Calculated properties

Compound  Symmetry  Method  R at λ = 450 nm [%]  R at λ = 550 nm [%]  R at λ = 633 nm [%]  R at λ = 650 nm [%]
Y$_3$Co$_4$B$_4$N$_3$  #139  DFT (r2SCAN)  42  43  46  47
Y$_4$Mg$_3$Cu$_2$  #12  DFT (r2SCAN)  47  53  56  57
La$_4$Pd$_3$Te$_8$  #115  r2SCAN+rVV10  43  48  41  40
Sr$_2$N  #166  r2SCAN+rVV10  27  21  21  21